Computed values

Compound & Symmetry & System & Functional & Remark & Result \\
\hline
elementary step H2O(ads) + Br(ads) → HBr(ads) + OH(ads) on tetragonal MoSi2(112) with Si termination & - & - & optB88-vdW//rev-vdW-DF2 & the same calculation in rev-vdW-DF2 missed its lab check; a lower minimum lies just before the saddle; the top lies below the separated reactants or products & activation barrier with respect to the separately adsorbed reactants 0.22 eV \\
alpha-GeSe & No. 62 & point defect N_i & DFT-HSE06 & a charge may not be stable; a lower state may be missing; this method missed its lab check & trap level E_t − E_v (1-/3-) 1.22 eV; trap depth E_c − E_t (1-/3-) 0.14 eV \\
gas-phase dissociation AlCpCl2⁻ (rearranged) → AlCl2⁻ + Cp & - & - & ωB97M-V//ωB97X-D3(BJ) & not checked against measurements & ΔE_diss(0 K) 1.67 eV \\
Al3Ta & No. 139 & aluminum–tantalum divacancy, D022 structure & DFT-r2SCAN & not checked against measurements; a lower path may exist & pressure derivative of the migration enthalpy, ∂H_m/∂p, for hops along c 3.5 Å3; attempt frequency ν* along the c axis (Vineyard) 160 THz; magnitude of the imaginary frequency at the saddle point along c 2.1 THz \\
cubic Y2O3 & Ia-3 & Ge migration by the interstitial mechanism, path: the lowest for long-range travel, charge 0 & DFT-r2SCAN & a rival form or path lies close; not checked against measurements & lowest principal value of the elastic dipole difference, saddle point minus orientation-averaged ground state (positive = expansive) -7.1 eV; ΔP_2 (ΔP_1 ≤ ΔP_2 ≤ ΔP_3), principal values of the saddle-point elastic dipole minus the orientation-averaged ground-state dipole, positive = expansive 1.1 eV; ΔP_max, largest principal elastic dipole of the transition state after subtracting the orientation-averaged ground-state dipole (positive for dilatation of the crystal) 9.7 eV \\
O vacancy in a-InGaZnO4 (quench rate 270 K/ps) & - & - & HISS & a learned potential made the glass; not checked against measurements & standard deviation over samples of the +2/0 occupancy level, each charge at its most stable site 0.25 eV \\
fluorinated (110)-oriented rutile SnO2 with a surface fluorine concentration of 9.3 atoms nm⁻² & - & reaction Sn(hfac)2* + F* + Hhfac(g) → Sn(hfac)3* + HF(g) at a top Sn atom (originally bonded to 5 O and 1 F), 1.29 nm² cell & r²SCAN+rVV10 & not checked against measurements; a state may be metastable; crowded by its periodic images; sensitive to the slab's thickness & ΔE of ligand uptake 0.04 eV \\
bare RuAl(110) & - & C atom (bonded to H, 2 C and Co; one of 5 alike) of intact adsorbed CoCp(CO)2, coverage 1.00 per nm² & RPBE ΔSCF on r²SCAN+rVV10 geometries & not checked against measurements & core-level C 1s binding-energy shift (relative to C bonded to H, 2 C and Co in gaseous CoCp(CO)2, after adding the adsorbate-free surface's work function) -1.63 eV \\
HfZrO4 & No. 7 & Sc_Hf-H_i pair, polar orthorhombic phase, Hf and Zr in alternate (001) planes, charge +1, C1 symmetry, local vibrational mode: the highest of 3, mainly a stretch of O-H & DFT-r2SCAN & the neighbours' giving way would lower it by roughly 3% & v = 0 → 1 transition wavenumber in this mode's one-dimensional anharmonic potential 3299 cm^-1; ν_anh(0→2) 6379 cm^-1; anharmonically corrected fundamental band position after H-to-D exchange 2442 cm^-1; hydrogen-to-deuterium ratio of anharmonic vibrational wavenumbers 1.351; (ν_anh − ν_harm)/ν_harm -5.9 % \\
gaseous Nb(NEt2)2⁻ & - & triplet, anion of: bis(diethylamido)niobium & ωB97X-D3(BJ) & - & zero-point vibrational energy (ZPVE) 7.496 eV \\
wurtzite AlN doped with 25% Sc on the cation sites & - & (0001) film at -1% biaxial strain, one quasi-random Al36Sc12N48 cell & r²SCAN+rVV10 & not checked against measurements & ε_⊥(0) relative to c at fixed strain 8.92; static relative permittivity ε_r along c at constant strain 11.41 \\
a-Al2O3 (7.2 OH/nm²) & - & trimethylaluminium adsorbed on a full inhibitor layer of acetic acid (bound by AcOH + OH* → C2H3O2* + H2O; 5.4 per nm²), less one molecule per cell,, 1.11 nm² cell & transition-state theory on optB88-vdW//r²SCAN+rVV10 & not checked against measurements; one patch of a glass that a learned potential made; the reference layer relaxed to a lower form; the slab has a lower form; with estimated vibrations & Arrhenius activation energy of molecular desorption at 250 °C 1.48 eV; log10[k_des,mol (s⁻¹)] at 150 °C 1.7; log10[k_des,mol (s⁻¹)] at 250 °C 5.1; log10[k_des,mol (s⁻¹)] at 350 °C 7.4 \\
clean (001) face of HfO2 in the monoclinic phase & - & S atom (in C2H5S; bonded to C, and to 2 Hf of the surface) of reacted EtSH (split into C2H5S (on Hf) and H (on O)), coverage 0.95 per nm² & HSE06 ΔSCF on r²SCAN+rVV10 geometries & its lab check passed, but had no case like this; the surface is metastable, as it has a lower form; other products may be lower & binding energy E_b of the sulfur 2p3/2 level with respect to the vacuum level of the surface without adsorbates (calibrated to one measured line) 167.37 eV \\
dried amorphous SiO2, with strained, exposed Si and 1.4 free OH per nm² & - & reaction SiH3Me → SiH2Me* + H* (opening one of the surface's Si-O bonds; SiH3Me = methylsilane), 1.45 nm² cell, gas at 10 Pa & transition-state theory on rev-vdW-DF2//r²SCAN+rVV10 & this method missed its lab check on sticking probabilities; one patch of a glass that a learned potential made; the product can fall back, so it assumes a further step that takes 1 s; the slab has a lower form & log₁₀ of the net reaction rate per surface site (s⁻¹) at 150 °C, side reactions ignored -0.1; log₁₀ of the net reaction rate per surface site (s⁻¹) at 250 °C, side reactions ignored -0.1; log₁₀ of the net reaction rate per surface site (s⁻¹) at 350 °C, side reactions ignored -0.9; log₁₀ of the net reaction rate per surface site (s⁻¹) at 450 °C, side reactions ignored -2.4 \\
diamond cubic Si & - & S_Si-C_i pair, charge +1, spin 1/2, about Cs symmetry, nucleus: Si with 4 Si at 2.35 Å, 5.43 Å from the atom with the most spin, mean of 2 alike & PBEsol on HSE06 geometries & another electronic state than HSE06's; the isotropic part lacks core polarization & A_iso(²⁹Si) -1.51 MHz; b(²⁹Si) (A∥ = a + 2b) -0.88 MHz \\
clean TiN(100) & - & bis(ethylcyclopentadienyl)ruthenium adsorbed on a full inhibitor layer of pyrrole (bound by pyrrole → C4H4N* + ½ H2; 3.9 per nm²), 1.78 nm² cell & optB88-vdW//r²SCAN+rVV10 & not checked against measurements; the inhibitors move aside, over an unknown barrier & molecular adsorption energy, E(surface + molecule) − E(surface) − E(molecule) -0.77 eV \\
porous low-k organosilicate glass (SiCOH) with two methyl groups per three Si atoms (simulated as Si27C18O45H54) & - & reaction Si-CH3 + HF → Si-F + CH4 of one molecule with one Si-CH3 bond, mean over 3 typical bonds & r²SCAN on r²SCAN+rVV10 geometries & the same calculation in r2SCAN+rVV10 missed its lab check on reaction energies; the glass is a bond-switching model & ΔE_r (free gas + empty glass → reacted glass + free gaseous byproduct, < 0 if favorable) -1.63 eV \\
Si3Ge (P-4m2) with B on 2.08% of the Si sites (7.5×10²⁰ cm⁻³) & - & ordered alloy, periodic array of neutral dopants, site beside 4 Si, at the undoped r2SCAN lattice, site symmetry -42m, no spin-orbit coupling & DFT-r2SCAN & the same calculation in HSE06 missed its lab check; another form is close in energy, and other methods may prefer it & optical effective mass of the undoped host at the same hole concentration in the rigid-band approximation 0.344 mₑ; rigid-band unscreened plasma energy of the pristine host at equal hole density 1.74 eV \\
hexagonal wurtzite Al0.67Sc0.33N(0001) slab between the Ti-terminated (111) surfaces of two TiN electrodes shorted together & - & 12 cation planes thick, ordered alloy with zigzag chains of the rarer cation, rock-salt TiN strained to fit the film, abrupt single-domain model & PBEsol on r²SCAN+rVV10 geometries & the same calculation in r2SCAN+rVV10 missed its lab check; the electrode is strained by up to 5.6%; includes any change in the interface's bonding & n-type Schottky barrier for P away from the electrode relative to P toward it -0.95 eV \\
amorphous InGaO_x (In/Ga = 3/1) & - & Ga atom (with a share of the trapped electrons; neighbours O at 1.87, 2.00, 2.04 and 2.08 Å; nearest metal In at 2.64 Å; 1.99 Å from the defect) at an O vacancy (charge 0; the missing O was bonded to 1 In and 2 Ga; nearest metals Ga at 2.0 Å, In at 2.0 Å, Ga at 2.7 Å, Ga at 3.2 Å and In at 3.5 Å) & LAK ΔSCF on r²SCAN geometries & not checked against measurements; a learned potential made the glass & Ga 2p BE shift vs. mean Ga BE of the defect-free film -0.38 eV \\
complex of IrClF5 with BCl2F formed when IrF6 and BCl3 exchange ligands in the gas phase & - & quartet & PBE0-D3(BJ)//ωB97X-D3(BJ) & not checked against measurements; strong spin-orbit coupling is left out & ΔH_298 with respect to the isolated reactants -101.0 kJ mol⁻¹ \\
the reaction Ru(EtCp)2* + H* → Ru(EtCp)* + EtCpH* on Ru(0001) & - & EtCpH: 1-ethylcyclopentadiene & RPBE//rev-vdW-DF2 & the path may rise further; only an estimate, as no saddle converged & activation barrier with respect to the separately adsorbed reactants 1.81 eV \\
one O adatom on the S-terminated face of free-standing Janus MoSSe monolayer (2H phase) & - & - & rev-vdW-DF2 & - & most stable charge state for E_F at midgap 0.00 e \\
amorphous InZnO_x (In/Zn = 2/1) & - & In atom (bonded to 4 O and 1 H; to 5 O without the defect; 1.87 Å from the defect) at an O vacancy holding two H (charge 0; as two H on metals; the missing O was bonded to 2 In and 2 Zn; nearest metals In at 2.1 Å, Zn at 2.2 Å, Zn at 2.3 Å, In at 2.3 Å and Zn at 3.3 Å) & LAK on r²SCAN geometries & such values missed their lab check, which had only other elements; a learned potential made the glass & ¹¹⁵In NMR quadrupolar coupling parameter C_Q 293 MHz \\